DFT results

cobalt monogermanide (CoGe) (P6<sub>3</sub>/mmc); r²SCAN; hyperbolic spectral bandwidth Δ(ħω) 0.00 eV; interband ε<sub>2</sub> averaged over 800–2500 nm 31